Compound	Symmetry	Case	Functional	Work function [eV]
OSc6Zr2	C2/m	(001) facet	DFT-r2SCAN	3.44
Al4Au3Si2Th2	Cmmm	(150) facet	DFT-r2SCAN	4.14